First-principles data

compound, theory, result
1L-PtO2/1L-MoSi2N4, HSE06 with r2SCAN's spin-orbit shift, theoretical band gap E_g of MoSi2N4 2.40 eV; theoretical band gap E_g of PtO2 3.43 eV
TiNBr on CdPSe3, HSE06 with r2SCAN's spin-orbit shift, theoretical band gap E_g of CdPSe3 2.37 eV; theoretical band gap E_g of TiNBr 1.60 eV